When NH2NH adsorbed on Ru(10-15) precovered with 1.2 dmpd per nm² (1.69 nm² cell, dmpd: 2,4-dimethylpentadienyl) is calculated with rev-vdW-DF2, the shortest bond from adsorbate N to surface Ru is 2.11 Å, the N-H bond length within the adsorbate is 1.03 Å and the N-N bond length within the adsorbate is 1.45 Å.